First-principles data

formula  case  functional  remark  result
Al(CH₂CHCH₂)(CH₃)₂ on Al-terminated Ni₂Al₃(101̄1)  -  rev-vdW-DF2  this method missed its lab check on binding energies  adsorption free energy in the harmonic approximation at 200 °C and 10 Pa -0.81 eV; adsorption free energy in the harmonic approximation at 300 °C and 10 Pa -0.51 eV; adsorption free energy in the harmonic approximation at 400 °C and 10 Pa -0.21 eV
Al(MeCp)Cl2 adsorbed on Al-terminated D023-ZrAl3(110)  -  r2SCAN+rVV10//rev-vdW-DF2  the same calculation in rev-vdW-DF2 missed its lab check on binding energies  adsorption free energy in the harmonic approximation at 200 °C and 10 Pa -0.99 eV; adsorption free energy in the harmonic approximation at 300 °C and 10 Pa -0.71 eV; adsorption free energy in the harmonic approximation at 400 °C and 10 Pa -0.44 eV
Ru(Me-amd)2(CO)2 adsorbed on Al-terminated RuAl(100)  Me-amd: N,N'-dimethylacetamidinate  rev-vdW-DF2  this method missed its lab check on binding energies  adsorption free energy in the harmonic approximation at 300 °C and 10 Pa -0.08 eV; adsorption free energy in the harmonic approximation at 400 °C and 10 Pa 0.28 eV
CO adsorbed on Al/Cu-terminated η2-CuAl(001) (axes b < c < a)  -  RPBE//rev-vdW-DF2  the same calculation in rev-vdW-DF2 missed its lab check on binding energies  adsorption free energy in the harmonic approximation at 200 °C and 10 Pa 0.64 eV; adsorption free energy in the harmonic approximation at 300 °C and 10 Pa 0.86 eV; adsorption free energy in the harmonic approximation at 400 °C and 10 Pa 1.07 eV